{"formula": "SiH(CH3)3* → Si(CH3)3* + H* on Mo(110) precovered with 4.5 N(CH3)2/nm²", "case": "1.12 nm² cell", "xc": "rev-vdW-DF2", "remark": "this method missed its lab check on clean surfaces' barriers; the layer rearranges into a higher form than its reference, and a lower one may exist; the clean surface's value is doubtful", "change in transition-state energy from the clean surface, with both energies relative to the gas [eV]": 1.21}
{"formula": "atomic Si adsorbed on Si-terminated NiSi2(111) precovered with 15.6 Si per nm²", "case": "1.15 nm² cell", "xc": "rev-vdW-DF2", "remark": "the surface itself rearranges", "nearest-neighbor distance from adsorbate Si to surface Si [angstrom]": 2.48}
{"formula": "gaseous WCl3F2", "xc": "ωB97M-V//ωB97X-D3(BJ)", "lowest-energy spin multiplicity": 2}
{"formula": "silylation channel of the gas-phase MoBr4 + SiH2Cl2 reaction leading to Mo(SiHCl2)Br3 + HBr", "xc": "ωB97X-D3(BJ) (ωB97X-V for some structures)", "triplet-path activation entropy from the free reactants (298 K, 1 bar) [J/(mol K)]": -153.1, "vibrational zero-point energy of the triplet transition state relative to that of the isolated reactants [kJ/mol]": -7.1}
{"formula": "an extra Ni atom in amorphous Hf2Si2O5N2", "case": "charge 0, mean over cells", "xc": "HSE06 on r²SCAN geometries", "remark": "not checked against measurements; a learned potential made the glass", "overall barrier to travel 10 Å from the most stable position [eV]": 1.99}
{"formula": "reaction RuCp2* → Ru(cyclo[CCHCHCHCH])(Cp)* + H* on Ru(10-15) precovered with 8.9 CO per nm²", "case": "1.69 nm² cell", "xc": "harmonic transition-state theory on rev-vdW-DF2", "remark": "this method missed its lab check on clean surfaces' barriers; any barrier to entering the layer is left out; may be too fast, as any rise to the separated fragments isn't counted", "common logarithm of the reaction probability per surface collision from the gas phase at 300 °C, layer blocking not included": 0.0}
{"formula": "aq. Br2 oxidation of AlCl2(H2O)-AsH2 (Al-As bond, AlAs cluster model)", "case": "3 further explicit waters, etchant at 1 mol/L, multistep oxidation", "xc": "ωB97M-V/SMD//B3LYP-D4", "remark": "this method missed its lab check; includes the metal's uptake of water; the metal may hold too few waters", "electronic energy of the pre-reaction complex with respect to the separated reactants [kJ/mol]": -62.2, "electronic energy of the intermediate relative to the separated reactants (with the bond whole and no new group other than water on the metal after the oxidant has split) [kJ/mol]": -331.5, "electronic energy change from the isolated reactants to transition state 2 (Al-As bond dissociation) [kJ/mol]": -325.5, "electronic energy of the post-reactive complex measured from the reactants at infinite separation [kJ/mol]": -373.7}
{"formula": "amorphous indium zinc oxide with an atomic In:Zn ratio of 2:1", "case": "O atom (bonded to 4 In; 2.99 Å from the defect) at an O vacancy holding one H (charge +1; as H on metal; the missing O was bonded to 4 In and 1 Zn; nearest metals Zn at 2.1 Å, In at 2.3 Å, In at 2.3 Å, In at 2.5 Å and In at 2.7 Å)", "xc": "LAK on r²SCAN geometries", "remark": "such values missed their lab check; a learned potential made the glass", "¹⁷O quadrupole coupling constant (C_Q) [MHz]": 2.35}